Task: estimate the r2SCAN+rVV10 result for Mo1 Pd3 (#166).
Answer: net magnetic moment μ 0.00 Bohr magnetons per atom

Task: estimate the r2SCAN result for the As1 Hg1 Li1 O4 (010) surface (#62).
Answer: surface energy σ 0.53 J/m^2

Task: estimate the r2SCAN+rVV10 result for La2IrGa (Amm2).
Answer: net magnetic moment μ 0.00 Bohr magnetons per atom

Q: What does r2SCAN give for Cs1 Ge1 S5 Ta1 (#2)?
A: The net magnetic moment μ is 0.00 Bohr magnetons per atom.

Task: estimate the HSE06 result for Dy3 Ga1 O6 (#36).
Answer: formation energy -3.30 eV per atom

Task: estimate the r2SCAN result for rutile SnO2 (#136).
Answer: ε_∞ (r2SCAN) 4.12
In the lab, it shows an electronic permittivity of 4.1 (approximate value).

Q: What does r2SCAN+rVV10 give for the La3 Sn1 (110) surface (#221)?
A: The E_vac − E_F is 2.87 eV.

Task: estimate the r2SCAN result for Al1 La1 Pt2 (#62).
Answer: ρ_calc 11.59 g/cm^3, E_compound − E_competing phases 38 meV/atom, cohesive energy E_c 5.91 eV per atom and total density of states (TDOS) at E_F 0.39 per eV per atom

Task: estimate the r2SCAN+rVV10 result for the (0001) surface of ScSn6Te8 (R-3).
Answer: E_vac − E_F 5.23 eV

Q: What does HSE06 give for Ag3 I6 In1 (#4)?
A: The calculated smallest direct band-gap energy E_g,dir is 2.44 eV and the calculated band gap in the presence of spin-orbit coupling is 2.23 eV.

Task: estimate the HSE06 result for ordered CdTe0.2S0.8 (#82).
Answer: calculated E_gap 1.87 eV
Experimentally, CdTe0.2S0.8 (alloy) has an optical gap of 2.0 eV (film, direct allowed transition, Tauc plot).

Q: What does r2SCAN give for Ga1 O40 Sc15 Sr16 (#8)?
A: The cell volume per atom is 14.3 Å³ per atom.

Task: estimate the r2SCAN+rVV10 result for Bi2Cd3Al2Te3 (R3m).
Answer: formation energy -0.30 eV per atom

Task: estimate the r2SCAN result for chalcostibite-type CuSbSe2.
Answer: ε_∞ (r2SCAN) 15.41

Q: What does r2SCAN+rVV10 give for In1 Rb1 Te1 (#63)?
A: The cell volume per atom is 38.6 Å³ per atom.

Task: estimate the r2SCAN+D4 result for C3 Th4 (#166) (spin polarization neglected).
Answer: cell volume per atom 20.6 Å³ per atom